DFT results

At the r2SCAN+rVV10 level, P4/mbm Mo3B2(100) on Pnma YScO3(001) (remark: this method failed a lab check: work of separation) shows a work of separation of 2.38 J/m².
At the r2SCAN+rVV10 level, F-43m BeTe(100) on F-43m ZnTe(110) shows a work of separation of 0.300 J/m², a shortest distance across of 2.37 Å and an interface dipole of 1.02 eV.
According to r2SCAN+rVV10, rhombohedral NaYS2 (10-14) with an orthorhombic Cs2Se3 (010) overlayer has a work of separation of 0.519 J/m², a shortest distance across of 3.09 Å and an interface dipole of -2.00 eV.
According to r2SCAN+rVV10 with HSE06 band edges, fcc Ag (111) on top of cubic ZnS (111)A (remark: this method failed a lab check: a barrier's change between two metals on one substrate) has an electron barrier of 1.49 eV and a hole barrier of 1.92 eV. When Ag on ZnS is measured, the Schottky barrier for electrons is 1.65 eV (298 K, vacuum-cleaved surface, photoresponse).
At the r2SCAN+rVV10 with HSE06 band edges level, a film of palmierite-type Ba3V2O8 (01-12) on cubic CdTe (110) shows a valence offset (film less substrate) of -2.24 eV and a conduction offset (film less substrate) of 1.81 eV.
At the r2SCAN+rVV10 level, Fm-3m Ir(100) on I4/mmm Ba2ZrO4(001) shows a shortest distance across of 1.95 Å and an interface dipole of 3.67 eV.
At the r2SCAN with HSE06 band edges level, the interface between W3Mo and amorphous ZrO2 (remark: a learned potential made the glass; doubtful) shows a hole barrier of 3.87 eV.
According to r2SCAN+rVV10, orthorhombic NaAlF4 (010) with a rosiaite-type PbSb2O6 (10-11) overlayer, coincidence cell 2 has a work of separation of 0.545 J/m², a shortest distance across of 2.24 Å and an interface dipole of 1.31 eV.
At the r2SCAN+rVV10 level, P4mm BaTiO3(100) on I-42d CuInTe2(001) shows a shortest distance across of 2.17 Å.
According to a dielectric-dependent hybrid+SOC, the junction between β-(Al0.125Ga0.875)2O3 and β-Al1.25In0.5Ga0.25O3, (−201) orientation, at the in-plane lattice constant of β-Ga2O3 has an electron barrier from the first layer into the second of 0.459 eV, a theoretical first layer's gap of 5.25 eV and a theoretical second layer's gap of 5.59 eV.
At the HSE06+SOC level, the junction between Si and SiSn (Sn content 9.375%), (001) orientation, at the in-plane lattice constant of Si0.6875Ge0.3125 shows an electron barrier from the first layer into the second of 0.171 eV, a theoretical first layer's gap of 0.918 eV and a theoretical second layer's gap of 0.850 eV.
According to HSE06+SOC, CdS/Cd0.1875Mg0.8125S on Cd0.5Mg0.5S(001) has an electron barrier from the first layer into the second of 1.08 eV, a hole barrier from the first layer into the second of 0.677 eV, a theoretical first layer's gap of 2.08 eV and a theoretical second layer's gap of 3.84 eV.
According to r2SCAN+rVV10, hexagonal MoSe2 (0001) with an orthorhombic Tl2BeF4 (100) overlayer has a work of separation of 0.197 J/m², a shortest distance across of 3.39 Å and an interface dipole of 0.0138 eV.
According to r2SCAN+rVV10 with HSE06 band edges, cubic MgPd (100) on top of rhombohedral Al2O3 (01-12) (remark: this method failed a lab check: a barrier's change between two metals on one substrate) has an electron barrier of 3.89 eV and a hole barrier of 4.30 eV.
At the r2SCAN+rVV10 level, P63/mmc Co(0001) on R-3 MgPSe3(0001) shows a shortest distance across of 2.27 Å and an interface dipole of 0.0208 eV.
At the r2SCAN+rVV10 level, rhombohedral AlF3 (01-12) with a bcc W (100) overlayer (remark: this method failed a lab check: work of separation) shows a work of separation of 0.939 J/m².